Computed values

[GGA-PBEsol] ZnInGaO4 [#160], substitutional tantalum impurity at the zinc site, ordered cell, defect charge +3 (remark: its small supercell probably lowers the symmetry): Ta self-force constant along the softest principal axis = 36.7 eV/Å², intermediate principal value of the onsite force-constant tensor Φ_ii of the tantalum atom = 46.0 eV/Å², Ta self-force constant along the stiffest principal axis = 46.1 eV/Å²
[HSE] wurtzite AlN, substitutional tantalum impurity at the aluminum site, charge state +2: Ta self-force constant along the softest principal axis = 36.3 eV/Å², intermediate principal value of the onsite force-constant tensor Φ_ii of the tantalum atom = 45.4 eV/Å², Ta self-force constant along the stiffest principal axis = 45.4 eV/Å²